DFT results

crystal & space group & case & functional & E$_{vac}$ − E$_{F}$ [eV] \\
\hline
NaCuS2 & C2/m & (100) surface & DFT (r2SCAN) & 5.5 \\
RhBi$_{3}$(001) & Pnma & - & r²SCAN+rVV10 & 3.9 \\
Au$_{5}$Zn(010) & Cmmm & - & DFT (r2SCAN) & 4.9 \\
Pd3Au6Sn & Cmmm & (010) surface & r²SCAN+rVV10 & 5.2 \\